## monoclinic HfO2, Mg–In defect pair (Mg(Hf)–In(Hf)), charge -1, atom: O with 1 O at 1.50 Å, 1 Mg at 2.06 Å and 1 Hf at 2.21 Å, 2.1 Å from the defect
HSE06 ΔSCF on r2SCAN geometries results
remark: such values missed their lab check
core-level O 1s binding-energy shift (relative to the same site in the perfect crystal): 2.07 eV
core-level O 1s binding-energy shift (relative to the mean over O's sites in the perfect crystal): 1.81 eV